Calculated properties

PBEsol run on strontium lead niobium oxide Sr2PbNbO6 [No. 123], at the lattice parameters of Sr2TiNbO6 finished: D(E) averaged from about 0.2 eV below to about 0.2 eV above EF = 0.265 states/eV per atom
BLYP run on calcium gold silicide CaAu2Si2 [No. 139] finished: D(E) averaged from about 0.2 eV below to about 0.2 eV above EF = 0.284 states/eV per atom
PBEsol run on niobium telluride NbTe2, sheet finished: D(E) averaged from about 0.2 eV below to about 0.2 eV above EF = 1.150 states/eV per atom
LDA (VWN) run on L12 NbRu3 [Pm-3m] finished: D(E) averaged from about 0.2 eV below to about 0.2 eV above EF = 1.104 states/eV per atom, avg. Fermi velocity vF = 4.846 10⁵ m/s
optB88-vdW run on Al [No. 225], R-3m starting geometry finished: D(E) averaged from about 0.2 eV below to about 0.2 eV above EF = 0.408 states/eV per atom, avg. Fermi velocity vF = 14.59 10⁵ m/s, GH = 18.49 GPa, E_VRH = 50.89 GPa, total energy relative to the hexagonal close-packed (A3) phase = -31.28 meV atom⁻¹ [experimental value: shear modulus = 25 GPa (fcc, 298 K), Young's modulus = 70 GPa (fcc)]
r2SCAN run on platinum tin silicide Pt2SnSi [No. 31], +2% biaxial strain in (001), no Poisson relaxation finished: D(E) averaged from about 0.2 eV below to about 0.2 eV above EF = 0.284 states/eV per atom, mean in-plane stress σ∥ (positive = tensile) = 6.046 GPa
PBEsol run on zirconium titanium niobium nitride Zr2Ti2NbN5 [No. 12], -3% isotropic strain within the (001) plane finished: D(E) averaged from about 0.2 eV below to about 0.2 eV above EF = 0.368 states/eV per atom, strain energy Es = 35.26 meV atom⁻¹, mean in-plane stress σ∥ (positive = tensile) = -18.40 GPa
AM05 run on Nb2AsP [No. 44] (remark: doubtful) finished: D(E) averaged from about 0.2 eV below to about 0.2 eV above EF = 0.174 states/eV per atom
revTPSS run on AuNi6Al [P4/mmm] finished: D(E) averaged from about 0.2 eV below to about 0.2 eV above EF = 1.024 states/eV per atom, spin polarisation of the electronic states near the Fermi level = -50.77 %, largest on-site spin moment = 0.416 μ_B
revPBE run on NiCu2Al intermetallic [No. 216] finished: D(E) averaged from about 0.2 eV below to about 0.2 eV above EF = 0.422 states/eV per atom, avg. Fermi velocity vF = 7.828 10⁵ m/s
PBEsol run on ScCd intermetallic [No. 221], at the lattice parameters of ScAg finished: D(E) averaged from about 0.2 eV below to about 0.2 eV above EF = 1.071 states/eV per atom, avg. Fermi velocity vF = 3.221 10⁵ m/s, GH = 43.57 GPa, E_VRH = 115.7 GPa, elastic stiffness c11 = 134.3 GPa, elastic stiffness c12 = 101.1 GPa
PBEsol run on PtAgCuAl intermetallic [No. 216], at the lattice parameters of NiAgCuAl finished: D(E) averaged from about 0.2 eV below to about 0.2 eV above EF = 0.289 states/eV per atom, avg. Fermi velocity vF = 11.36 10⁵ m/s
optB88-vdW run on titanium tungsten germanide TiWGe [No. 189], +1% biaxial strain in (11-20), no Poisson relaxation finished: D(E) averaged from about 0.2 eV below to about 0.2 eV above EF = 0.882 states/eV per atom
PW91 run on CoZrNi2Si4 [Pm] finished: D(E) averaged from about 0.2 eV below to about 0.2 eV above EF = 0.486 states/eV per atom
LAK run on indium gold oxide InAuO [No. 67], at 12 GPa finished: D(E) averaged from about 0.2 eV below to about 0.2 eV above EF = 0.109 states/eV per atom
revPBE run on ZrHf2CN2 [No. 164], uniaxially strained by +3% along [0001] finished: D(E) averaged from about 0.2 eV below to about 0.2 eV above EF = 0.265 states/eV per atom